{"formula": "Cs2Y2MgCdSe6", "sg": "Amm2", "xc": "r2SCAN meta-GGA", "static k value": 11.0}
{"formula": "Mg2Cd3Se5", "sg": "I-4m2", "case": "+1% biaxial strain in the (001) plane, other dimensions held", "xc": "r2SCAN meta-GGA", "static k value": 8.7}